Simulation summary

zirconium palladium arsenide ZrPdAs (P31m, No. 157) | rVV10 (remark: doubtful: the average over energy may be far from the value at the Fermi level itself, and can even change the other way) | density of states N(E) averaged over approximately E_F ± 0.4 eV 0.595 states/eV per atom
magnesium zinc sulfide Mg2ZnS3 (Cc, No. 9) | r2SCAN+D4 | computed maximum bandgap in the neighbourhood of the Fermi energy 3.565 eV | computed occupied-unoccupied gap 3.565 eV
silver aluminum gallium telluride Ag2AlGaTe4 (P21, No. 4) | r²SCAN | average electron effective mass 0.13 m_0
Ba2SrFe2PbO9 (P-3m1, No. 164) | BLYP | density of states N(E) averaged over approximately E_F ± 0.4 eV 0.244 states/eV per atom | spin polarization near E_F -22.66 % | highest spin moment of any atom 2.953 Bohr magnetons